Simulation summary

optB88-vdW//rev-vdW-DF2 predicts that CH$_3$CC adsorbed on the Ru (10-15) facet (remark: the same calculation in rev-vdW-DF2 missed its lab check) has a reaction energy of formation from gaseous CH$_4$ and gaseous H$_2$ of 1.79 eV.